Calculated properties

| crystal | system | method | remark | result |
|---|---|---|---|---|
| porous organosilica glass (SiCOH) with Me/Si = 2/3 (simulation cell: Si27C18O45H54) | reaction Si-CH3 + HF → Si-F + CH4 of one molecule with one Si-CH3 bond, single typical site: bond length 1.84 Å, Si under attack with 3 O and 1 C neighbors, departing C with 3 H and 1 Si neighbors and angles to the bond of 110°, 111° and 112° | r²SCAN+rVV10 | the glass is a bond-switching model | ZPE correction to the energy of the unreacted molecule next to the bond (relative to the free gas and bare glass) 0.07 eV; ZPE correction to the TS energy (relative to the gas-phase molecule and the empty glass) -0.02 eV; ΔZPE of reaction (free gas + empty glass → reacted glass + gas-phase by-product) 0.05 eV |
| hydrogenated amorphous silicon carbide (a-SiC:H, 42 at.% H, Si40C44H60 cell) | reaction Si-C + H2 → Si-H + H-C of one molecule with one Si-C bond, at one 2.1 Å bond picked for a low product, with the attacked Si bonded to 4 C, and the leaving C to 4 Si at angles of 98°, 109° and 128° to the bond | r²SCAN+rVV10 | the glass is a bond-switching model | ZPE correction to the energy of the unreacted molecule next to the bond (relative to the free gas and bare glass) 0.15 eV; zero-point contribution to the energy of reaction (referenced to the isolated molecule and pristine glass) 0.30 eV |
| P2O5-SiO2 glass with an atomic ratio Si:P of 8:1 (model composition Si32P4O74) | reaction Si-O + HBr → Si-Br + H-O of one molecule with one Si-O bond, site selected for a low-lying product state, Si–O distance 1.63 Å, first shell of 4 O for the attacked Si and 2 Si for the leaving O, Si–O–Si = 137° | r²SCAN+rVV10 | the glass is a bond-switching model | ZPE correction to the energy of the unreacted molecule next to the bond (relative to the free gas and bare glass) 0.03 eV; zero-point contribution to the energy of reaction (referenced to the isolated molecule and pristine glass) 0.14 eV |
| organosilicate glass (SiCOH) with one methyl group to each Si (modelled as Si22C22O33H66) | reaction Si-CH3 + NH3 → Si-NH2 + CH4 of one molecule with one Si-CH3 bond, at one 1.84 Å bond picked for a low transition state, with the attacked Si bonded to 3 O and 1 C, and the leaving C to 3 H and 1 Si at angles of 110°, 111° and 113° to the bond | r²SCAN+rVV10 | the glass is a bond-switching model | ZPE correction to the energy of the unreacted molecule next to the bond (relative to the free gas and bare glass) 0.07 eV; ZPE correction to the TS energy (relative to the gas-phase molecule and the empty glass) -0.04 eV; ΔZPE of reaction (free gas + empty glass → reacted glass + gas-phase by-product) 0.00 eV |